DFT results

When trigonal PdSnF6 (space group P-31c) is calculated with r2SCAN+SOC (remark: doubtful: it includes the strain energy of another functional's geometry), the E_f is -2.08 eV per atom.

We ran SevenNet-l3i5 (machine-learned potential) on a neutral As_Ga center (site 2 of 3) in triclinic Ga3BAs4 (space group P1) (32-atom cell, chemical potentials of the pure elements) and found that its E_f is 0.88 eV.

We ran hybrid DFT (HSE06) on the (11-20) surface of CsZnAs (space group P-6m2) (10.6 Å film) and found that its computed Eg^dir is 1.707 eV.

We ran TASK on a 2D sheet of rhombohedral GeBi2Se4 (space group R-3m) (number of layers: 2) and found that its E_vac − E_CBM is 4.35 eV.

When the (101) surface of W3MoCr2 (space group P4/mmm) (11.6 Å film) is calculated with hybrid DFT (HSE06), the density of states within about 0.2 eV of the Fermi energy is 0.548 states/eV per atom.

We ran PET-MAD-S 1.6 (machine-learned potential) on monoclinic Y4P4TeSe3 (space group Cm) and found that its transverse acoustic velocity vT in polycrystalline form is 2.876 km/s and its θD^el is 338.0 K.

When a Zn_Mn center (site 2 of 3) in monoclinic Mn4CrO8 (space group C2/m) (1/8 substitution) is calculated with DFT-PBEsol (remark: not the ground state), the substitution energy E_sub is 0.21 eV.

We ran DFT (r2SCAN) on Hf substituting for La (site 1 of 2) in LaAlGe (space group P63/mmc) (1 in 12) and found that its density of states within about 0.4 eV of the Fermi energy is 0.385 states/eV per atom.

We ran DFT (r2SCAN) on hexagonal Sc6PtSeS (space group P-6) and found that its cell volume per atom is 19.6 Å^3/atom.

When the (0001) hexagonal InSn3 surface (space group P63/mmc) (film thickness 5.5 Å) is calculated with optPBE-vdW, the computed E_gap is 0.00 eV.

When tetragonal HfCu4Zn4 (space group I4/mmm) is calculated with N12, the density of states within about 0.2 eV of the Fermi energy is 0.320 states/eV per atom.

We ran DFT-PBEsol on the (110) surface of TaNbNi (space group Fmmm) (8.4 Å film) and found that its density of states within about 0.2 eV of the Fermi energy is 1.037 states/eV per atom.

We ran PET-MAD-S 1.6 (machine-learned potential) on the (010) orthorhombic Ti2N2S surface (space group Cmc21) (film thickness 11.8 Å) and found that its γ_surf is 1.27 J/m^2.

When triclinic TiPtSeSTe2 (space group P1) is calculated with optB88-vdW (remark: doubtful: it includes the strain energy of another functional's geometry), the mixing enthalpy with respect to Cm TiPtSe2Te2 and Cm TiPtS2Te2 is 0.022 meV atom⁻¹.

When a 2D sheet of monoclinic HgIrCl6 (space group C2) (1L) is calculated with rev-vdW-DF2, the spin polarization near the Fermi level is -65.67 % and the highest spin moment of any atom is 0.555 Bohr magnetons.

When the (110) tetragonal VNi2Al3 surface (space group P4/mmm) (film thickness 3.9 Å) is calculated with DFT (r2SCAN), the γ_surf is 1.92 J/m^2.

When a S_N center in cubic Zr4N (space group Pm-3m) (1/8 substitution) is calculated with DFT (r2SCAN), the unit-cell edge length a is 4.603 Å, the mean dopant-site bond length (CN = 6) is 2.468 Å and the relative variation of the volume per atom is 2.607 %.

We ran hybrid DFT (HSE06) on a Si_Sb center in tetragonal Pt5SnSb (space group P4/mmm) (1/4 substitution) and found that its density of states within about 0.4 eV of the Fermi energy is 0.261 states/eV per atom.

When a neutral V_Sb center in tetragonal U2SbN2 (space group I4/mmm) (calculated in a cell of 25 atoms) is calculated with DFT-PBEsol, the average nearest-neighbor outward relaxation at the defect site is -0.021 Å and the largest displacement of a host atom is 0.094 Å.

When orthorhombic SrO3 (space group Aea2) is calculated with DFT (LDA), the computed E_gap is 2.10 eV.

We ran r2SCAN+rVV10 on the (100) surface of orthorhombic Li2SnO3 (lithium metastannate) (space group Cmc21) (film thickness 10.1 Å) and found that its E_vac − E_CBM is 3.69 eV.

When tetragonal RuNbO4 (space group I41md) is calculated with DFT-PBEsol (remark: doubtful), the C44 is 101.6 GPa, the Poisson's ratio (Voigt–Reuss–Hill average) is 0.322, the longitudinal acoustic velocity (polycrystalline average) is 7.769 km/s, the transverse acoustic velocity vT in polycrystalline form is 3.984 km/s and the θD^el is 597.7 K.

When the (010) orthorhombic MgY3Ir2RhZn2 surface (space group Amm2) (film thickness 12.3 Å) is calculated with DFT (r2SCAN), the mean NN distance is 2.693 Å, the film thickness t from the outermost nuclear positions is 11.13 Å and the closest atom–atom distance is 2.544 Å.

We ran DFT (r2SCAN) on a neutral V_Mg center in orthorhombic MgZn3Se3Te (space group Amm2) (calculated in a cell of 32 atoms) and found that its average nearest-neighbor outward relaxation at the defect site is -0.119 Å and its largest displacement of a host atom is 0.162 Å.